Q: What does r²SCAN+rVV10 give for KTaO3 (perovskite) (coherently strained (001) film, biaxial ε∥ = -1%, P4mm symmetry) (remark: not checked against measurements)?
A: The average bond length dav of K is 2.801 Å, the shortest bond distance involving potassium is 2.787 Å, the effective coordination number (ECoN) of K is 12.0, the Δr_max(K) from the ideal site is 0.03 Å, the average bond length dav of Ta is 1.979 Å and the shortest bond distance involving tantalum is 1.952 Å.